formula; system; theory; remark; quadrupole coupling C_Q of ¹⁷O [MHz]
am-InGaZnO4; "O atom (bonded to 1 In, 2 Ga and 1 Zn; 3.07 Å from the defect) at interstitial H (charge -1; as H on metal; nearest metals Zn at 1.7 Å, In at 1.8 Å, Ga at 2.9 Å, Zn at 3.0 Å and In at 3.2 Å)"; HSE06 on r2SCAN geometries; "such values missed their lab check; a learned potential made the glass; usually not the lowest form at this charge; includes a lasting rearrangement of the glass"; -2.54